Within r²SCAN, CaYAlO4 [I4mm] is found to have an elastic constant C11 of 320 GPa, an elastic constant C12 of 82.5 GPa, an elastic constant C13 of 123 GPa, an elastic constant C33 of 329 GPa, an elastic constant C44 of 125 GPa and an elastic constant C66 of 122 GPa.
C28H18N4O8Zn2 [P-1] was studied in r²SCAN+rVV10, where its calculated bandgap equals 3.23 eV.
Cu3(PO4)2 (cupric phosphate) [P-1] was studied in r²SCAN, where its electron DOS effective mass equals 13 mₑ, its Nc at 300 K equals 1.2e+21 cm⁻³, its spacing of the two lowest conduction bands in the spin channel of the CBM equals 0.01 eV, its effective mass of holes equals 3.0 mₑ, its density of states effective mass of holes equals 4.3 mₑ and its valence band effective density of states Nv at 300 K equals 2.2e+20 cm⁻³.
IrGaSn3 [C2/m] was studied in r²SCAN, where its rigidity modulus equals 39.2 GPa, its Young's modulus equals 102 GPa, its Poisson's coefficient ν equals 0.30, its theoretical density equals 9.21 g/cm³, its bulk modulus under hydrostatic loading equals 86.9 GPa and its elastic anisotropy (universal index) equals 0.49.
Within HSE06, TaMo2Te4Se2 [R3m] is found to have a calculated bandgap of 0.00 eV.
Within r²SCAN shifted to the HSE06 gap, K3Sr2NpO6 [C2/m] is found to have an index of refraction at 589 nm almost perpendicular to the ab-plane of 1.77, a principal refractive index at 589 nm (7° from a) of 1.81 and a refractive index nb at 589 nm of 1.82.
Within r²SCAN, BaCo4Ge6 [I-42m] is found to have a magnitude of the Co quadrupole coupling constant of 36.1 MHz and a frequency of the uppermost Co NQR line of 7.33 MHz.
Nd2OSeF2 [P63/m] was studied in r²SCAN, where its bulk modulus under hydrostatic loading equals 88.8 GPa.
Sr2CuAl7 [P-4m2] was studied in r²SCAN, where its L* equals 81, its a* coordinate in CIELAB color space equals 2, its color parameter b* equals -3 and its metric chroma C*ab equals 3.
Within r²SCAN, Y5Sc3 [Cmmm] is found to have a formation energy per atom of 0.09 eV per atom.
Within r²SCAN+rVV10, AuSnAsTe3 [P21/m] is found to have an As 4s electron count per atom (filled states) of 1.9, a DOS-weighted average of E − E_VBM over occupied As 4s states of -10.66 eV, an As 4p electron count per atom (filled states) of 3.0, a DOS-weighted average of E − E_VBM over occupied As 4p states of -4.06 eV, a Te 5s electron count per atom (filled states) of 1.9 and a DOS-weighted average of E − E_VBM over occupied Te 5s states of -11.17 eV.
Within r²SCAN, Ca2Pd6Bi [C2/m] is found to have a ħω_p of 3.93 eV, a root-mean-square Fermi velocity of 5.05 ×10⁵ m/s, an electrical resistivity times electron MFP of 17.1 ×10⁻¹⁶ Ω m², a lowest plasma frequency ωp of 3.45 eV, a maximum Drude plasma frequency of 4.45 eV and a resistivity–mean free path product along the best axis of 13.7 ×10⁻¹⁶ Ω m².